{"compound": "gaseous [LaH3]2", "method": "PBE0-D3(BJ)", "shortest La-H distance (centre to ligand) [Å]": 2.120, "longest La-H distance (centre to ligand) [Å]": 2.254, "intrinsic atomic orbital charge on the central La [e]": 0.83, "Bader charge on the central La [e]": 1.82, "distance between the two central atoms [Å]": 2.935}